{"formula": "W(110) whose terrace holds 5.3 Cl atoms per nm²", "case": "etch step *WCl3 + *Cl → WCl4(g) (the W is an adatom, and takes Cl from the terrace), 1.13 nm² surface cell", "xc": "r²SCAN+rVV10", "remark": "not checked against measurements; the open-shell product is less sure", "highest overall barrier between any state and a later state, with the desorption step counted [eV]": 5.26}
{"formula": "otherwise H-covered 4H-SiC(000-1) with bilayer steps", "case": "reaction H2(g) + Cl* → H* + HCl(g) (exchange with a surface group; the two bonds swap partners) at a surface Si atom at a step's edge, a neighbouring Si bears H, 2.62 nm² cell", "xc": "HSE06-D3(BJ)//r²SCAN+rVV10", "remark": "not checked against measurements", "adsorption energy before reaction (negative if bound) [eV]": -0.06, "energy of the separated products relative to the separated reactants [eV]": 0.99, "E(adsorbed products) − E(separated reactants), before desorption [eV]": 0.67, "desorption energy E_des (gaseous product) [eV]": 0.33}
{"formula": "rhombohedral BaTiO3", "sg": "R3m", "case": "Cu on Ti's site", "xc": "DD-RSH-CAM", "shortest Cu–O separation, defect charge -1 [Å]": 1.96, "displacement of Cu from the lattice site in charge state -1 [Å]": 0.09, "shortest Cu–O separation, defect charge -2 [Å]": 2.06, "displacement of Cu from the lattice site in charge state -2 [Å]": 0.09, "shortest Cu–O separation, defect charge -3 [Å]": 2.17, "displacement of Cu from the lattice site in charge state -3 [Å]": 0.02}
{"formula": "adsorbed cyclo-C(CHCH₂)CHCHCHCHCH on the (321) surface of molybdenum", "xc": "detailed balance with unit sticking on optB88-vdW//rev-vdW-DF2", "remark": "the same calculation in rev-vdW-DF2 missed its lab check on binding energies", "log₁₀ of the desorption rate coefficient in s⁻¹ at 200 °C": -19.6, "log₁₀ of the desorption rate coefficient in s⁻¹ at 300 °C": -12.8, "log₁₀ of the desorption rate coefficient in s⁻¹ at 400 °C": -8.0}
{"formula": "amorphous InGaZnO4 (cooled at 270 K/ps)", "case": "O atom (bonded to 3 In and 1 Zn; 2.56 Å from the defect) at an O vacancy (charge 0; the missing O was bonded to 1 In, 1 Ga and 2 Zn; nearest metals Zn at 1.7 Å, Zn at 1.7 Å, Ga at 1.7 Å, In at 2.4 Å and In at 3.4 Å)", "xc": "HSE06 on r²SCAN geometries", "remark": "such values missed their lab check; a learned potential made the glass; includes a lasting rearrangement of the glass", "¹⁷O quadrupole coupling C_Q (eQV_zz/h) [MHz]": 2.11}
{"formula": "pristine Cu(100)", "case": "ordered monolayer of the carboxylic acid C11H5F17O2 (R-COOH → RCOO* + ½ H2, R = 1H,1H,2H,2H-perfluorodecyl), grafting density 2.63 molecules/nm², 1 per simulation cell", "xc": "optB88-vdW on rev-vdW-DF2 geometries", "remark": "this kind of calculation missed its lab check; such changes were mostly too negative; noisy by about 0.05 eV", "work function difference (coated minus uncoated) [eV]": 0.50}
{"formula": "clean (100) surface of silicon with p(2×2) ordering of buckled dimers", "case": "C atom (bonded to 3 H and C) of intact adsorbed EtOH, adsorbate coverage of 0.85 per nm²", "xc": "r²SCAN on r²SCAN+rVV10 geometries", "ground-state q_Bader(C) [e]": 0.07, "atoms-in-molecules (AIM) charge on C with the core vacancy present and its charge counted [e]": -1.10, "increase in the adsorbate's Bader electron population with the core hole (an overestimate of the charge transfer)": 0.15}
{"formula": "indium zinc oxide (amorphous, 5 In per 1 Zn)", "case": "O atom (bonded to 4 In; 3.46 Å from the defect) at interstitial H (charge -1; as H on metal; nearest metals In at 1.9 Å, In at 1.9 Å, In at 2.1 Å, In at 3.0 Å and In at 3.2 Å)", "xc": "r²SCAN", "remark": "such values missed their lab check; a learned potential made the glass; usually not the lowest form at this charge", "¹⁷O quadrupole coupling C_Q (eQV_zz/h) [MHz]": -3.10, "η (EFG)": 0.87}
{"formula": "neutral Sc atom interacting with a neutral In atom in vacuum", "case": "lowest state found, E_int/Vnn, with Vnn the nuclear repulsion energy", "xc": "scalar-relativistic r²SCAN", "remark": "not checked against measurements", "Coulomb screening factor for atoms 1.3 Å apart": 0.00411, "Coulomb screening factor for atoms 1.4 Å apart": 0.00302, "Coulomb screening factor for atoms 1.5 Å apart": 0.00221, "Coulomb screening factor for atoms 1.6 Å apart": 0.00161, "Coulomb screening factor for atoms 1.8 Å apart": 0.000801, "Coulomb screening factor for atoms 2 Å apart": 0.000341}
{"formula": "tetragonal SnO₂ (P42/mnm) with 4.17% of the Sn atoms replaced by Sb (1.1×10²¹ cm⁻³)", "case": "neutral dopants arranged periodically, fixed undoped r2SCAN cell, without spin-orbit interaction", "xc": "LAK on r²SCAN geometries", "remark": "not checked against measurements; the Fermi level is uncertain", "Fermi energy measured from the bottom of the conduction band [eV]": 1.241}
{"formula": "CCC on Al-terminated Al₃Ti(110)", "xc": "rev-vdW-DF2", "remark": "this method missed its lab check", "formation energy (reference species: CH₄(g), H₂(g)) [eV]": 4.12}
{"formula": "perovskite modification of BaSnO₃", "case": "(001) film, 0% epitaxial strain, I4/mcm phase, pseudocubic a ≤ b, monodomain, at constant strain and T = 0 K", "xc": "DFT-LDA", "remark": "not checked against measurements; its symmetry isn't settled", "out-of-plane dielectric constant between fields of ±1 MV/cm": 20.5, "induced OOP polarization at a bias field of 1 MV/cm [μC/cm²]": 1.73, "energy density ∫E dP on charging to 1 MV/cm along the surface normal [J/cm³]": 0.86}